First-principles data

Within DFT (r2SCAN), Y5Ir4Ag (P4/mmm) is found to have a Bader volume averaged over Y sites of 14.3 Å^3, a Bader volume averaged over Ir sites of 27.0 Å^3 and a Bader volume averaged over Ag sites of 27.8 Å^3.
Ba2Au3ZnBi4 (P-4m2) was studied in r2SCAN+rVV10, where its Bader volume averaged over Ba sites equals 28.8 Å^3, its Bader volume averaged over Au sites equals 28.3 Å^3, its Bader volume averaged over Zn sites equals 19.8 Å^3 and its Bader volume averaged over Bi sites equals 30.6 Å^3.
Within r2SCAN+rVV10, TiS5 (Cmcm) is found to have a Bader volume averaged over Ti sites of 8.5 Å^3 and a Bader volume averaged over S sites of 22.5 Å^3.
silver bismuthate (C2/m) was studied in DFT (r2SCAN), where its Bader volume averaged over Ag sites equals 19.9 Å^3, its Bader volume averaged over Bi sites equals 13.3 Å^3 and its Bader volume averaged over O sites equals 14.4 Å^3.
Within DFT (r2SCAN), La7Rh4Pd (Cm) is found to have a Bader volume averaged over La sites of 25.6 Å^3, a Bader volume averaged over Rh sites of 31.8 Å^3 and a Bader volume averaged over Pd sites of 31.7 Å^3.
Within r2SCAN+rVV10, CuAsS2 (Pnma) is found to have a Bader volume averaged over Cu sites of 13.0 Å^3, a Bader volume averaged over As sites of 18.8 Å^3 and a Bader volume averaged over S sites of 22.0 Å^3.
Within DFT (r2SCAN), Fe4Co8GaGe3 (R-3m) is found to have a Bader volume averaged over Fe sites of 10.4 Å^3, a Bader volume averaged over Co sites of 11.4 Å^3, a Bader volume averaged over Ga sites of 11.7 Å^3 and a Bader volume averaged over Ge sites of 13.3 Å^3.
Within DFT (r2SCAN), NiPd3Zn (C2/m) is found to have a Bader volume averaged over Ni sites of 10.9 Å^3 and a Bader volume averaged over Zn sites of 11.0 Å^3.